DFT results

Task: estimate the r²SCAN result for Bi$_2$I$_4$O$_{13}$ (space group P2$_1$2$_1$2$_1$).
Answer: crystal cohesive energy 3.07 eV per atom

Task: estimate the r²SCAN result for berthierite (FeS$_4$Sb$_2$).
Answer: crystal cohesive energy 3.42 eV per atom

Task: estimate the r²SCAN result for kotoite-type magnesium orthoborate.
Answer: crystal cohesive energy 6.03 eV per atom

Task: estimate the r²SCAN result for brunogeierite (iron orthogermanate).
Answer: crystal cohesive energy 5.06 eV per atom

Q: What does r²SCAN give for L21 GeRu$_2$Ti?
A: The crystal cohesive energy is 6.05 eV per atom.

Q: What does r²SCAN give for Bi$_2$O$_6$Sr (space group P-31m)?
A: The crystal cohesive energy is 4.09 eV per atom.

Task: estimate the r²SCAN result for S$_4$TaTl$_3$ (space group I-43m).
Answer: crystal cohesive energy 4.07 eV per atom

Q: What does r²SCAN+rVV10 give for Mn$_4$Nb$_2$O$_9$ (space group P-3c1)?
A: The crystal cohesive energy is 6.01 eV per atom.

Task: estimate the r²SCAN result for Cs2CrO4 (space group Pnma).
Answer: crystal cohesive energy 4.48 eV per atom

Q: What does r²SCAN+rVV10 give for Ba$_3$O$_{13}$V$_4$ (space group C2/c)?
A: The crystal cohesive energy is 6.15 eV per atom.

Task: estimate the r²SCAN+rVV10 result for Th2S3 (space group Pnma).
Answer: crystal cohesive energy 6.64 eV per atom

Q: What does diffusion Monte Carlo give for iodine monochloride (space group P2$_1$/c) (on the r2SCAN+rVV10 structure)?
A: The crystal cohesive energy is 1.48 eV per atom.

Task: estimate the r²SCAN result for h-yttrium manganite (space group P6$_3$cm).
Answer: crystal cohesive energy 6.21 eV per atom

Q: What does r²SCAN+rVV10 give for awaruite (FeNi$_3$)?
A: The crystal cohesive energy is 5.04 eV per atom.

Q: What does r²SCAN+rVV10 give for potassium tantalate (space group Pm-3m)?
A: The crystal cohesive energy is 6.55 eV per atom.

Task: estimate the r²SCAN+rVV10 result for monoclinic CuO (space group C2/c).
Answer: crystal cohesive energy 4.28 eV per atom
As measured, CuO (C2/c) has a cohesive energy of 744.8 kJ/mol (standard enthalpy of atomisation at 298 K).

Task: estimate the diffusion Monte Carlo result for aluminum chloride (space group C2/m) (on the r2SCAN+rVV10 structure).
Answer: crystal cohesive energy 3.72 eV per atom
In the lab, it shows a cohesive energy of 1395.6 kJ/mol (298 K, enthalpy of atomisation at 298.15 K).

Task: estimate the r²SCAN result for R-phase bismuth ferrite.
Answer: crystal cohesive energy 4.55 eV per atom

Task: estimate the r²SCAN result for PRbSe$_6$ (space group Pca2$_1$).
Answer: crystal cohesive energy 2.84 eV per atom

Task: estimate the r²SCAN result for B$_4$Cr$_3$ (space group Immm).
Answer: crystal cohesive energy 5.39 eV per atom

Task: estimate the r²SCAN result for Al$_4$B$_{14}$Ba$_6$O$_{33}$ (space group P-1).
Answer: crystal cohesive energy 6.56 eV per atom

Task: estimate the r²SCAN+rVV10 result for layered perovskite strontium pyroniobate (space group Cmc2$_1$).
Answer: crystal cohesive energy 6.65 eV per atom

Q: What does r²SCAN give for Tl2Ba2CaCu2O8 (space group I4/mmm)?
A: The crystal cohesive energy is 4.43 eV per atom.

Q: What does r²SCAN give for AlGeNa (space group P4/nmm)?
A: The crystal cohesive energy is 3.12 eV per atom.

Task: estimate the RPA result for B1 zirconium carbide (on the r2SCAN structure).
Answer: crystal cohesive energy 7.52 eV per atom
Measurements on ZrC (Fm-3m) find a cohesive energy of 7.875 eV per atom (NaCl type).

Task: estimate the r²SCAN result for CeSn$_3$ (space group Pm-3m).
Answer: crystal cohesive energy 3.97 eV per atom

Task: estimate the RPA result for C54 TiSi2 (space group Fddd) (on the r2SCAN structure).
Answer: crystal cohesive energy 4.97 eV per atom

Task: estimate the r²SCAN+rVV10 result for GeTe$_4$Zr (space group Cmc2$_1$).
Answer: crystal cohesive energy 3.94 eV per atom

Task: estimate the r²SCAN+rVV10 result for Cu$_6$Sn$_5$ (space group C2/c).
Answer: crystal cohesive energy 3.84 eV per atom

Q: What does r²SCAN+rVV10 give for thorium oxytelluride (space group P4/nmm)?
A: The crystal cohesive energy is 6.84 eV per atom.

Task: estimate the r²SCAN+rVV10 result for B1 magnesium sulfide.
Answer: crystal cohesive energy 4.15 eV per atom
As measured, it has a cohesive energy of 3.83 eV per atom (heats of formation).

Q: What does r²SCAN give for hercynite (iron aluminate)?
A: The crystal cohesive energy is 6.04 eV per atom.